First-principles data

## Si vacancy near the interface of SiO2 on 4H-SiC(11-20), 0.7 Å into the 4H-SiC from interface 2, at a site bonded to 3 C + 1 O
TASK results
remark: one site in one model; shallow levels aren't counted; the defect moves or rebonds away from this site; includes a wider rearrangement of the stack; probably a metastable form
stable charge state at the VBM of 4H-SiC: 2 e
equilibrium defect charge with EF aligned to the bottom of the conduction band of 4H-SiC: -2 e